Simulation summary

near-interfacial V_O in model 2 of an amorphous SiO2/InGaZnO4 bilayer, both layers amorphous, 4.4 Å into the amorphous SiO2 from interface 2, at a site bonded to 2 Si
functional: r2SCAN meta-GGA
remark: one site in one model; the same calculation in HSE06 missed its lab check
effective correlation energy U_eff at charge state +1: -1.96 eV

N vacancy close to the Si3N4/GaN interface for the two polar orientations of GaN, 5.3 Å into the amorphous Si3N4 from interface 2, the N face, (000-1), of GaN against Si3N4, at a site bonded to 3 Si
functional: r2SCAN meta-GGA
remark: one site in one model; includes a wider rearrangement of the stack; the defect moves or rebonds away from this site; the same calculation in HSE06 missed its lab check
effective correlation energy U_eff at charge state +1: 0.97 eV
effective correlation energy U_eff at charge state 0: 0.50 eV

nitrogen-on-oxygen substitutional defect in Ga2O3 (amorphous), at an O site originally bonded to Ga at 1.82 Å, Ga at 1.84 Å, Ga at 1.89 Å
functional: HSE06 hybrid DFT
remark: a learned potential made the glass; not checked against measurements, and a related check on crystals missed; a single hole may be bound too weakly; one site in one model
effective electron correlation energy (U): -0.50 eV

N on O's site in amorphous InGaZnO4, at an O site originally bonded to Ga at 1.85 Å, Ga at 1.86 Å, Zn at 2.11 Å
functional: HISS
remark: a learned potential made the glass; not checked against measurements, and a related check on crystals missed; a single hole may be bound too weakly; one site in one model; includes a lasting rearrangement of the glass
effective electron correlation energy (U): -0.04 eV

•Si≡Si3 defect near the Si2N2O/Si(001) interface, 1.0 Å into the Si from interface 2
functional: HISS
remark: one site in one model; the same calculation in HSE06 failed its lab check
effective correlation energy U_eff at charge state 0: 1.18 eV

nitrogen-on-oxygen substitutional defect in amorphous indium-gallium-zinc oxide (In:Ga:Zn molar ratio of 2:3:1), mean over sites
functional: HSE06 (relaxed in HSE06)
remark: a learned potential made the glass; not checked against measurements, and a related check on crystals missed
effective electron correlation energy (U): -0.30 eV

interstitial O in amorphous In-Ga oxide (In:Ga = 1:2), at a site where it rests at charge 0 as a peroxide ion, with O bonded to Ga at 1.93 Å, In at 2.58 Å, and O bonded to In at 2.09 Å, In at 2.22 Å
functional: DD-PBE0
remark: a learned potential made the glass; not checked against measurements, and a related check on crystals missed; a single hole may be bound too weakly; one site in one model
effective electron correlation energy (U): -1.07 eV

molecular O2 trapped interstitially in an amorphous In/Ga/Zn oxide, In:Ga:Zn = 4:1:1, at a site beside a void where it rests at charge 0 as a triplet O2 molecule, with O bonded to no metal, and O bonded to In at 2.59 Å
functional: HSE06 hybrid DFT
remark: a learned potential made the glass; not checked against measurements, and a related check on crystals missed; one site in one model
effective electron correlation energy (U): 0.63 eV

near-interface O vacancy in SiO2/Si(111), 2.5 Å into the amorphous SiO2 from interface 2, at a site bonded to 2 Si
functional: HSE06 hybrid DFT
remark: one site in one model; a lower state of another sort isn't counted; this method missed its lab check
effective correlation energy U_eff at charge state +1: -3.28 eV

Si dangling bond (backed by three N) near the interface of SiO2 on Si3N4 (model 2), 2.4 Å into the amorphous Si3N4 from interface 2
functional: r2SCAN meta-GGA
remark: one site in one model; the same calculation in HSE06 missed its lab check
effective correlation energy U_eff at charge state 0: 1.56 eV

As-vacancy defect near the Al2O3–In0.5Ga0.5As(001) (cation-terminated) interface, 7.9 Å into the In0.5Ga0.5As from interface 2, the lower cation-terminated (001) face of In0.5Ga0.5As against Al2O3, at a site bonded to 2 Ga + 2 In
functional: r2SCAN meta-GGA
remark: one site in one model; includes a wider rearrangement of the stack; the same calculation in HSE06 missed its lab check
effective correlation energy U_eff at charge state -1: 0.40 eV

trivalent germanium center back-bonded to three silicon atoms near the SiO2/Si0.75Ge0.25(001) interface (relaxed Si0.75Ge0.25), 0.6 Å into the Si0.75Ge0.25 from interface 2
functional: r2SCAN meta-GGA
remark: one site in one model; the same calculation in HSE06 failed its lab check on Si and SiC
effective correlation energy U_eff at charge state 0: 0.89 eV

self-trapped holes (a peroxide at charge +2) in amorphous In-Zn oxide (In:Zn = 1:3), on atoms within a few Å of an O site at the top of the valence band, originally bonded to Zn at 1.98 Å, Zn at 1.98 Å, In at 2.07 Å, Zn at 2.14 Å
functional: HSE06 (relaxed in HSE06)
remark: a learned potential made the glass; not checked against measurements, and a related check on crystals missed; one site in one model
effective electron correlation energy (U): -0.57 eV

regular Si atom (as a self-trapping site) near the interface of monoclinic HfO2(001) on amorphous SiO2, 0.6 Å into the amorphous SiO2 from interface 1, at a site bonded to 4 O
functional: r2SCAN meta-GGA
remark: one site in one model; includes a wider rearrangement of the stack; the carrier is trapped on other atoms nearby; the same calculation in HSE06 missed its lab check
effective correlation energy U_eff at charge state -1: -0.91 eV

nitrogen-on-oxygen substitutional defect in amorphous indium-gallium-zinc oxide (In:Ga:Zn molar ratio of 1:4:1), at an O site originally bonded to Ga at 1.82 Å, Ga at 1.83 Å, Zn at 2.02 Å
functional: HISS
remark: a learned potential made the glass; not checked against measurements, and a related check on crystals missed; a single hole may be bound too weakly; one site in one model; includes a lasting rearrangement of the glass
effective electron correlation energy (U): 0.99 eV

N_O defect in a-In-Zn-O (In/Zn = 5/1), at an O site originally bonded to Zn at 1.93 Å, In at 2.10 Å, In at 2.14 Å
functional: HISS
remark: a learned potential made the glass; not checked against measurements, and a related check on crystals missed; a single hole may be bound too weakly; one site in one model
effective electron correlation energy (U): -0.05 eV